isolated neutral Pd–Re diatomic system, state: lowest found, energy reference: free atoms by scalar-relativistic CCSD(T) (remark: not checked against measurements) => interatomic potential at 0.4 Å 7765.3 eV, interatomic potential at 1 Å 245.2 eV
isolated neutral Y–Sb diatomic system, state: lowest found, energy reference: free atoms by scalar-relativistic MP2 (remark: not checked against measurements; less sure, as one determinant describes the pair poorly) => interatomic potential at 1.6 Å 24.13 eV
an isolated pair of neutral Sn and La atoms, lowest electronic state found, relative to the separate atoms by scalar-relativistic r2SCAN (remark: not checked against measurements; r2SCAN's free La atom has a configuration that isn't the lowest in CCSD(T)) => interatomic potential at 2 Å 5.140 eV, interatomic potential at 2.2 Å 0.671 eV, interatomic potential at 2.4 Å -1.367 eV, interatomic potential at 2.6 Å -2.100 eV
isolated neutral Sc–Cs diatomic system, state: lowest found, energy reference: free atoms by scalar-relativistic CCSD(T) (remark: not checked against measurements) => interatomic potential at 1.5 Å 33.08 eV, interatomic potential at 1.6 Å 23.80 eV, interatomic potential at 1.8 Å 12.23 eV, interatomic potential at 2 Å 6.274 eV, interatomic potential at 2.2 Å 3.229 eV, interatomic potential at 2.4 Å 1.743 eV
isolated neutral Ni–Pb diatomic system, state: lowest found, energy reference: free atoms by scalar-relativistic ωB97M-V (remark: not checked against measurements) => interatomic potential at 0.8 Å 492.7 eV, interatomic potential at 0.9 Å 304.6 eV
isolated neutral Br–Rh diatomic system, state: lowest found, energy reference: free atoms by scalar-relativistic MP2 (remark: not checked against measurements) => interatomic potential at 1.6 Å 6.958 eV, interatomic potential at 1.8 Å 0.294 eV, interatomic potential at 2 Å -2.181 eV, interatomic potential at 2.2 Å -3.079 eV
isolated neutral Cl–W diatomic system, state: lowest found, energy reference: free atoms by scalar-relativistic r2SCAN (remark: not checked against measurements; lacks spin-orbit coupling, which matters here) => interatomic potential at 1 Å 131.5 eV, interatomic potential at 1.1 Å 84.25 eV, interatomic potential at 1.2 Å 53.41 eV, interatomic potential at 1.3 Å 33.46 eV, interatomic potential at 1.4 Å 20.47 eV, interatomic potential at 1.5 Å 11.66 eV
isolated neutral Li–Ba diatomic system, state: lowest found, energy reference: free atoms by scalar-relativistic LDA (remark: not checked against measurements) => interatomic potential at 0.8 Å 96.89 eV, interatomic potential at 0.9 Å 65.62 eV, interatomic potential at 1 Å 45.84 eV, interatomic potential at 1.1 Å 32.46 eV, interatomic potential at 1.2 Å 23.01 eV, interatomic potential at 1.3 Å 16.25 eV
an isolated pair of neutral H and Cu atoms, lowest electronic state found, relative to the separate atoms by scalar-relativistic CCSD(T) (remark: not checked against measurements) => interatomic potential at 1.2 Å -2.087 eV
isolated neutral K–Ag diatomic system, state: lowest found, energy reference: free atoms by scalar-relativistic MP2 (remark: not checked against measurements) => interatomic potential at 2.2 Å -0.206 eV, interatomic potential at 2.4 Å -0.999 eV
an isolated pair of neutral O and Hg atoms, lowest electronic state found, relative to the separate atoms by scalar-relativistic r2SCAN (remark: not checked against measurements) => interatomic potential at 1.8 Å -0.196 eV, interatomic potential at 2 Å -0.568 eV
isolated neutral C–Cs diatomic system, state: lowest found, energy reference: free atoms by scalar-relativistic r2SCAN (remark: not checked against measurements) => interatomic potential at 0.15 Å 10719.1 eV, interatomic potential at 0.2 Å 6190.8 eV, interatomic potential at 0.25 Å 3832.4 eV, interatomic potential at 0.3 Å 2526.6 eV, interatomic potential at 0.35 Å 1761.9 eV, interatomic potential at 0.4 Å 1278.0 eV